{"compound": "trigonal zirconium palladium oxide (ZrPd2O6)", "space_group": "P-31m, #162", "system": "uniaxial strain ∥ [1-100]: -1%", "method": "GGA-PBEsol", "remark": "without LO-TO splitting", "highest zone-center phonon [cm⁻¹]": 720}
{"compound": "pyrophyllite dehydroxylate (Al2Si4O11)", "system": "(001) biaxial strain, ε = +1.5%", "method": "rVV10", "lowest optical phonon at the zone centre (negative if imaginary) [cm⁻¹]": 89.73}
{"compound": "Mg3SnTe4", "space_group": "P4/mmm", "method": "HSE12s", "lowest optical phonon at the zone centre (negative if imaginary) [cm⁻¹]": 40.14}
{"compound": "orthorhombic zinc mercury telluride (Zn2HgTe3)", "space_group": "I2_12_12_1, #24", "method": "PET-OMat-S (machine-learned potential)", "highest zone-centre vibration of the computed cell [cm⁻¹]": 177.8, "energy of mixing from ZnTe and HgTe in the P6422 structure [meV/atom]": 11.63}